DFT results

MACE-MPA-0 (machine-learned potential) predicts that Pb2BiNbO6 (P4/mmm) has an average volume per atom of 15.7 Å³ per atom.